Ni₇Ti₆ (R3̄m), (101̄1) slab, 12.1 Å thick film
functional: DFT-PBEsol
E_vac − E_F: 4.07 eV